Compound, Functional, Formation energy [eV atom⁻¹]
corundum Ir₂O₃, PBEsol, -0.35